Computed values

1. gas-phase conversion of TaBr5 to Ta(OOH)Br4 via protonolysis by H2O2 with release of HBr: ωB97X-D3(BJ) Ta-O bond length in the first product (bond formed by the reaction) 1.97 angstrom, Mayer bond order (MBO) of the newly formed Ta–O bond in the first product 1.37, Hirshfeld partial charge on the Ta atom of the first product 0.52 e, r_H–Br (new bond in product 2) 1.42 angstrom, Mayer bond order between the newly bonded H and Br atoms in the second product 0.99
2. second transition state for Ta–O bond cleavage in TaO(OH)2-OTaO(OH)2 (Ta2O5 cluster model) by H3PO4 in aqueous solution, no further explicit waters, etchant at 1 mol/L, a path on which the metal first binds the new group; at this point: Ta-O forms: B3LYP-D4/C-PCM distance between the central Ta and the leaving O 1.959 angstrom, abs(ν_imag) 89 cm^-1, length of the partially formed Ta-O bond 2.994 angstrom, bond angle between the attacking and departing groups 83 deg